r²SCAN gives Zn4SeS3 (No. 160) (remark: no self-trapped carrier was found) a self-trapping energy of the hole polaron of 0.00 eV.
r²SCAN+rVV10, without spin-orbit coupling, averaged at 300 K, over all directions gives boron nitride (BN) (No. 160) a mean hole effective mass m_h* of 0.92 mₑ.
r²SCAN gives a (001)-oriented Cd4PoSe3 surface (No. 121) a specific surface energy of 0.38 J m⁻².
r²SCAN+rVV10 gives Bi12TeO20 (No. 197) a formation energy from the elements of -1.29 eV atom⁻¹.
r²SCAN+rVV10 predicts that RbNaLi6Si8O20 (No. 1) has a modulus of rigidity of 29 GPa and a Young's modulus of 72 GPa.
SCAN gives LiY2Ru (No. 127) a formation energy from the elements of -0.18 eV atom⁻¹.
DD-RSH-CAM with spin-orbit coupling gives Zn3Ga7Ge3N13 (No. 173) a calculated E_g^dir − E_g (DD-RSH-CAM) of 0.00 eV.
r²SCAN+rVV10 gives ZrGe8Si3Se24 (No. 1) a modulus of rigidity of 13 GPa and a Young's modulus of 32 GPa.
HSE predicts that NH4GeCl3 (No. 33) has a calculated lowest direct bandgap of 3.90 eV.
r²SCAN predicts that a hydrogen interstitial in 4H-gallium arsenide has a binding energy of a single interstitial H atom of -1.92 eV and a change in the cell's net magnetic moment due to a single hydrogen interstitial of 0.00 μ_B.
r²SCAN gives Ta8CuAu3 (No. 123) a formation energy from the elements of 0.11 eV atom⁻¹.
In experiments on PbTiO3 (P4mm), the bulk modulus is 85.7 GPa (tetragonal perovskite, X-ray diffraction). r²SCAN gives tetragonal PbTiO3 (P4mm) a bulk modulus B of 73 GPa.